DFT results

Task: estimate the HSE06 result for H interstitial near the o-HfO2(100)/a-SiO2 interface (within amorphous SiO2, 1.9 Å off interface 1, attached to 1 O in charge state q = +1, to 1 Si in charge state q = -1) (remark: one site in one model; the H stays a proton, with its electrons on the stack's own atoms; this method missed its lab check).
Answer: one third of the trace of the 177Hf hyperfine tensor A, atom with the most spin, charge state 0 377.8 MHz

Task: estimate the transition-state theory with Eckart tunneling on PBE0-D3(BJ)//ωB97X-D3(BJ) result for VOCl3 + SiH(CH3)3 → VH(O)Cl2 + SiCl(CH3)3 (gas-phase ligand exchange) (remark: not checked against measurements).
Answer: log₁₀ of the rate coefficient in cm³ molecule⁻¹ s⁻¹ at 100 °C in the high-pressure limit -24.2, log₁₀ of the rate coefficient in cm³ molecule⁻¹ s⁻¹ at 200 °C in the high-pressure limit -22.2, log₁₀ of the rate coefficient in cm³ molecule⁻¹ s⁻¹ at 300 °C in the high-pressure limit -20.9 and log₁₀ of the rate coefficient in cm³ molecule⁻¹ s⁻¹ at 400 °C in the high-pressure limit -20.0

Q: What does r2SCAN ΔSCF on r2SCAN+rVV10 geometries give for a surface Ga atom (bonded to 3 O, and to N of the adsorbate; 1.6 Å below the adsorbate-free surface's top heavy atom) beside the adsorbed product of the step OH* + N2H4 → NHNH2* + H2O on hydroxyl-terminated beta-Ga2O3 (010) surface carrying 5.8 OH/nm² at terminal sites and 5.8 OH/nm² at bridging sites (adsorption density 0.73 nm⁻²) (remark: its lab check passed, but had no case like this; its calibration, in a metal, may not carry over; the product may have lower forms)?
A: The binding energy Eb of the gallium 2p3/2 level with respect to the vacuum level of the surface without adsorbates (calibrated to one measured line) is 1122.38 eV.

Q: What does RPBE give for NiAl (CsCl prototype), Σ3 (111)[1-10] symmetric tilt grain boundary, Sn on Ni site (areal solute density 1/0.57 nm⁻²) (remark: not checked against measurements)?
A: The energy of the solute at its most stable segregation site minus that on a substitutional site in bulk NiAl is -1.23 eV.